Calculated properties

According to LDA, As$_{8}$B$_{5}$In$_{3}$ (#6) (remark: doubtful: it includes the strain energy of another functional's geometry) has an enthalpy of formation of 0.28 eV atom⁻¹.
According to rev-vdW-DF2, ZrSi3C2Ge2 (P3m1) has an enthalpy of formation of 0.07 eV atom⁻¹.
At the PBE level, O$_{5}$TiW (#107) shows an enthalpy of formation of -2.39 eV atom⁻¹.
At the r2SCAN level, AgS$_{2}$Zr (#160) shows an enthalpy of formation of -1.16 eV atom⁻¹.
According to LDA, NaO$_{6}$Si$_{2}$Y (#123) (remark: doubtful: it includes the strain energy of another functional's geometry) has an enthalpy of formation of -3.10 eV atom⁻¹.
According to LDA, Ag$_{3}$BY (#221) has an enthalpy of formation of 0.06 eV atom⁻¹.
At the r2SCAN level, Hf$_{2}$NbO$_{9}$Sr$_{3}$ (#123) shows an enthalpy of formation of -3.51 eV atom⁻¹.
At the SevenNet-0 (machine-learned potential) level, Co$_{5}$Fe$_{2}$Ni$_{3}$ (#156) shows an enthalpy of formation of 0.06 eV atom⁻¹.
At the r2SCAN level, Au$_{5}$HI$_{4}$ (#139) (remark: doubtful: it includes the strain energy of another functional's geometry) shows an enthalpy of formation of -0.01 eV atom⁻¹.
At the TPSS level, PdPt2Si3 (P4mm) (remark: doubtful: it includes the strain energy of another functional's geometry) shows an enthalpy of formation of -0.57 eV atom⁻¹.
At the r2SCAN level, Mg₄SSeTe₂ (Amm2) (remark: doubtful: it includes the strain energy of another functional's geometry) shows an enthalpy of formation of -1.27 eV atom⁻¹.
At the SevenNet-l3i5 (machine-learned potential) level, IrK$_{4}$O$_{6}$Ru (#5) shows an enthalpy of formation of -1.09 eV atom⁻¹.
At the PBEsol level, ZrGeSi2O8 (P3m1) shows an enthalpy of formation of -2.58 eV atom⁻¹.
At the PBE+U level, MnNaO$_{5}$Ta (#15) shows an enthalpy of formation of -2.46 eV atom⁻¹.
According to PBE, beta1-Ni$_{3}$Si has an enthalpy of formation of -0.47 eV atom⁻¹. Measurements on Ni3Si (Pm-3m) find a formation enthalpy of -35.5 kcal/mol (298 K).
According to vdW-DF, Sr2ZrSnO6 (I4/m) has an enthalpy of formation of -2.99 eV atom⁻¹.